DFT results

r²SCAN+rVV10 run on β-ZrF4(100) with one added ZrF4 unit, reaction Zr* + CO(g) → Zr(CO)* at the added Zr atom (originally bonded to 6 F), surface unit cell of 1.54 nm² (remark: not checked against measurements) finished: reaction energy for uptake of the ligand = -0.52 eV
DD-r²SCAN run on Si, Ga-vacancy complex, most stable geometry for each charge state (remark: the spin is unsure) finished: acceptor ionization energy (0/-) = 0.62 eV, pressure coefficient of the (0/-1) transition level relative to the valence band maximum = -2 meV/GPa, pressure derivative of the (0/-1) level depth below the conduction-band minimum = -15 meV/GPa
r²SCAN+rVV10 run on α-cristobalite SiO2(101) with 4.9 single silanols per nm², reaction O-Ti(OEt)3* + H2O → O-Ti(OH)(OEt)2* + EtOH (co-reactant's ligand exchange; following O-H* + Ti(OEt)4 → O-Ti(OEt)3* + EtOH; the grafted Ti is bonded to one O of the surface), 1.63 nm² cell finished: saddle-point distance R(Ti···O) of the bond formed in the reaction = 2.08 Å, H-O distance at the transition state (a bond that the reaction forms, shorter of two) = 1.18 Å, H-O distance at the transition state (a bond that the reaction forms, longer of two) = 1.47 Å, transition-state O-H bond length, shorter of the two bonds broken = 1.03 Å, transition-state O-H bond length, longer of the two bonds broken = 1.23 Å, TS bond length of the scissile Ti-O bond = 2.08 Å
HSE06 run on AlN, Li on the Al site, M_tot = 3 μ_B at q = +1, M_tot = 2 μ_B at q = 0, metastable state at q = 0 (remark: the spin is unsure; such energies were too low in their lab check) finished: vertical emission energy for radiative capture of an electron by the defect in charge state +1 = 4.36 eV, optical ionization energy (vertical) for hole detrapping from charge +1 = 1.23 eV
PBEsol run on Ni3Al (No. 221), random distribution of interstitial oxygen, c = 12.0/100 per lattice site, FM starting guess finished: root-mean-square displacement of atoms from their ideal lattice positions = 0.16 Å, peak principal strain w.r.t. the perfect crystal of equal volume, any cell, error up to 2 percentage points = 0.7 %, mean number of aluminum neighbours around an interstitial = 2, mean number of nickel neighbours around an interstitial = 4
LAK on r²SCAN geometries run on amorphous Ga-Zn oxide (Ga:Zn = 1:5), O atom (bonded to 4 Zn; 2.95 Å from the defect) at interstitial H (charge +1; as a hydroxyl; nearest metals Zn at 2.3 Å, Zn at 2.5 Å, Zn at 2.5 Å, Zn at 2.6 Å and Zn at 2.7 Å) (remark: such values missed their lab check; a learned potential made the glass) finished: C_Q (e²qQ/h) of ¹⁷O = -2.49 MHz
rev-vdW-DF2 run on reaction Ni(iPr-dad)2* → Ni(iPr-dad)* + iPr-dad* on Ni/Si-terminated NiSi(111) precovered with 0.6 iPr-dad per nm², 1.54 nm² cell, iPr-dad: 1,4-diisopropyl-1,4-diazabutadiene (remark: the layer rearranges into a higher form than its reference, and a lower one may exist; DFT didn't follow the whole path) finished: stretched Ni-N bond length in the TS geometry (bond breaking) = 2.13 Å, imaginary frequency of the transition state (magnitude, rigid slab) = 56 1/cm, net charge on the adsorbate at the saddle point (Bader partitioning) = -1.51 e, zero-point energy correction to the forward activation energy = -0.06 eV
DD-r²SCAN run on 4H-SiC, pair made of Ti on the Si site and interstitial F, most stable geometry for each charge state (remark: not checked against measurements) finished: P_min (q = +1, E_F at VBM), lowest principal value of the elastic dipole tensor P_ij (P > 0 for expansion) = 19.1 eV, middle of the three eigenvalues of the elastic dipole P, charge state q = +1, Fermi level pinned at the VBM, P > 0 for expansion = 19.1 eV, P_1 in the +1 charge state for E_F = E_v (elastic dipole principal values ordered P_1 ≥ P_2 ≥ P_3, positive for dilatation of the crystal) = 27.7 eV